r2SCAN+rVV10 gives Nb3SiC (Cmcm) a modulus of elasticity in shear of 127 GPa and an elastic modulus (E) of 322 GPa.
r2SCAN+U predicts that VHfBr6 (R3) has a modulus of elasticity in shear of 7 GPa and an elastic modulus (E) of 17 GPa.
When GeSe2 (amorphous) is measured, the shear modulus is 11 GPa and the Young's modulus is 27.5 GPa. r2SCAN+D4 predicts that β-GeSe2 (P21/c) has a modulus of elasticity in shear of 9 GPa and an elastic modulus (E) of 22 GPa.
DFT (r2SCAN) predicts that WCoB (Pnma) has a modulus of elasticity in shear of 215 GPa and an elastic modulus (E) of 537 GPa.
DFT (r2SCAN) gives NiHf2 (I4/mcm) a modulus of elasticity in shear of 24 GPa and an elastic modulus (E) of 68 GPa.
DFT (r2SCAN) gives Al3Ni12Mg (P4/mmm) a modulus of elasticity in shear of 94 GPa and an elastic modulus (E) of 241 GPa.
r2SCAN+rVV10 predicts that In2Y2Se5 (P3m1) has a modulus of elasticity in shear of 11 GPa and an elastic modulus (E) of 30 GPa.
DFT (PBEsol) gives In4Zr3Li (P4/mmm) a modulus of elasticity in shear of 48 GPa and an elastic modulus (E) of 120 GPa.
r2SCAN+rVV10 gives Au4La3Si4 (Immm) a modulus of elasticity in shear of 58 GPa and an elastic modulus (E) of 148 GPa.
DFT (r2SCAN) predicts that InY4N3 (P6_3/mmc) has a modulus of elasticity in shear of 79 GPa and an elastic modulus (E) of 194 GPa.
DFT (r2SCAN) predicts that BaCu2SnSe4 (P3121) has a modulus of elasticity in shear of 22 GPa and an elastic modulus (E) of 58 GPa.
r2SCAN+U predicts that WCu2O5 (C2/m) has a modulus of elasticity in shear of 23 GPa and an elastic modulus (E) of 61 GPa.
DFT (r2SCAN) predicts that VLi3S4 (P-43m) has a modulus of elasticity in shear of 7 GPa and an elastic modulus (E) of 17 GPa.
DFT (r2SCAN) gives Ni2SrF6 (P-31m) a modulus of elasticity in shear of 28 GPa and an elastic modulus (E) of 76 GPa.
DFT (r2SCAN) predicts that TlMoO6P (Fddd) has a modulus of elasticity in shear of 22 GPa and an elastic modulus (E) of 57 GPa.
Experiment gives FeAl (ordered bcc, Pm-3m) a Young's modulus of 263 GPa. DFT (r2SCAN) predicts that iron monoaluminide (P4/mmm) has a modulus of elasticity in shear of 57 GPa and an elastic modulus (E) of 146 GPa.
r2SCAN+rVV10 gives SnZrF6 (P2/c) a modulus of elasticity in shear of 27 GPa and an elastic modulus (E) of 69 GPa.
DFT (r2SCAN) predicts that Cs2GeI2Cl4 (I4/mmm) has a modulus of elasticity in shear of 6 GPa and an elastic modulus (E) of 15 GPa.
DFT (PBEsol) predicts that Sr3Zn4Al2 (C2/m) has a modulus of elasticity in shear of 21 GPa and an elastic modulus (E) of 54 GPa.
DFT (r2SCAN) gives Cr3B4 (Immm) (spin polarization neglected) a modulus of elasticity in shear of 229 GPa and an elastic modulus (E) of 554 GPa.
r2SCAN+rVV10 predicts that TaIr5 (P4/mmm) has a modulus of elasticity in shear of 225 GPa and an elastic modulus (E) of 561 GPa.
r2SCAN+rVV10 predicts that Zr5Sb3As (P63/mcm) has a modulus of elasticity in shear of 61 GPa and an elastic modulus (E) of 157 GPa.
r2SCAN+rVV10 gives BiSb3S6 (P2_1/m) a modulus of elasticity in shear of 17 GPa and an elastic modulus (E) of 44 GPa.
r2SCAN+rVV10 gives magnesium hafnate (R-3) a modulus of elasticity in shear of 84 GPa and an elastic modulus (E) of 214 GPa.